Computed values

According to r2SCAN, HoCu4Al [Cmmm] (remark: 4f moments left out) has a magnetic moment of 0.00 μB/atom.
According to r2SCAN+rVV10, monoclinic Li$_{3}$Tl$_{2}$Cd$_{6}$InTe$_{4}$Se$_{8}$ [P2] has a magnetic moment of 0.00 μB/atom.
At the r2SCAN level, trigonal HfZr$_{2}$N$_{3}$ [P$\bar{3}$m1] shows a magnetic moment of 0.00 μB/atom.
According to r2SCAN, Fe6AlB6 [Cmmm] has a magnetic moment of 0.83 μB/atom.